First-principles data

According to hybrid DFT (HSE06), PtAg2Cu (Cmmm) has an atomic volume of 15.6 Å^3/atom.